MnAl2 (space group Cmmm)
functional: r2SCAN
imaginary part of the interband dielectric function at 3 eV: 16
imaginary part of the interband dielectric function at 5 eV: 13

C1 Sc5 Se4 (space group I4/mmm)
functional: r2SCAN
cell volume per atom: 19 Å³ per atom